Calculated properties

* ScGaS3 in No. 156: PBE+D3(BJ) cell volume per atom 20.9 A^3/atom
* BaSrTi2O6 in No. 160: PBEsol+SOC cell volume per atom 12.2 A^3/atom
* In2Ga3P5 in No. 160: PET-MAD-S 1.6 (machine-learned potential) cell volume per atom 22.4 A^3/atom
* TaCrN2 in No. 44: SCAN cell volume per atom 9.4 A^3/atom
* CdHgSe2 in No. 115: LDA cell volume per atom 27.6 A^3/atom
* AgIn in Pm, -1.6% biaxial strain in the (001) plane: r²SCAN cell volume per atom 20.7 A^3/atom
* LuYAl2O6 in No. 155: GGA-PBEsol cell volume per atom 10.0 A^3/atom
* GaSc5N6 in No. 187: PET-OMat-S (machine-learned potential) cell volume per atom 13.3 A^3/atom